Formula; System; Functional; Remark; NQCC C_Q for Ga-71 [MHz]
a-Ga-Zn-O (cation ratio Ga:Zn = 5:1); Ga atom (bonded to 4 O at 1.80 to 1.88 Å), sample 5, generated by quenching, no defect introduced; LAK on r2SCAN geometries; "such values missed their lab check; a learned potential made the glass"; 26.0
a-Ga-Zn-O (cation ratio Ga:Zn = 1:1); Ga atom (bonded to 4 O at 1.83 to 1.90 Å), sample 5, generated by quenching, no defect introduced; r2SCAN with semicore states; "such values missed their lab check; a learned potential made the glass"; -8.3
a-In-Ga-O (cation ratio In:Ga = 1:5); "Ga atom (bonded to 5 O; 3.11 Å from the defect) at interstitial H (charge -1; as H on metal; nearest metals Ga at 1.5 Å, In at 2.2 Å, Ga at 2.7 Å, Ga at 3.1 Å and Ga at 3.2 Å)"; HSE06 on r2SCAN geometries; "such values missed their lab check; a learned potential made the glass; usually not the lowest form at this charge"; 8.1
amorphous In-Ga oxide (In:Ga = 1:1); "Ga atom (bonded to 4 O; 2.49 Å from the defect) at interstitial H (charge -1; as a hydroxyl; nearest metals Ga at 2.3 Å, Ga at 2.5 Å, In at 2.5 Å, In at 3.2 Å and In at 3.2 Å)"; LAK on r2SCAN geometries; "such values missed their lab check; a learned potential made the glass; metals trap two of the electrons, and in HSE06 such forms are almost never as stable as charge +1; includes a lasting rearrangement of the glass"; 19.9
amorphous Ga2O3; Ga atom (bonded to 5 O at 1.88 to 2.01 Å), sample 8, generated by quenching, no defect introduced; LAK on r2SCAN geometries; "such values missed their lab check; a learned potential made the glass; the sign means little, as η is near 1"; -18.3
a-Ga-Zn-O (cation ratio Ga:Zn = 2:1); Ga atom (bonded to 4 O at 1.81 to 1.88 Å) (the higher in coupling of 2 such), sample 5, generated by quenching, no defect introduced; LAK on r2SCAN geometries; "such values missed their lab check; a learned potential made the glass; the sign means little, as η is near 1"; 14.4
a-Ga-Zn-O (cation ratio Ga:Zn = 1:2); "Ga atom (bonded to 4 O; 3.93 Å from the defect) at an O vacancy holding two H (charge +2; as one H on metal and a hydroxyl; the missing O was bonded to 1 Ga and 3 Zn; nearest metals Ga at 1.7 Å, Zn at 2.3 Å, Zn at 2.8 Å, Zn at 3.0 Å and Zn at 3.4 Å)"; HSE06 on r2SCAN geometries; "such values missed their lab check; a learned potential made the glass"; 15.8
a-In-Ga-O (cation ratio In:Ga = 2:1); "Ga atom (bonded to 5 O; 3.75 Å from the defect) at an O vacancy holding one H (charge +1; as H on metal; the missing O was bonded to 4 In; nearest metals In at 2.2 Å, In at 2.2 Å, In at 2.4 Å, In at 2.6 Å and In at 3.6 Å)"; LAK on r2SCAN geometries; "such values missed their lab check; a learned potential made the glass"; 11.9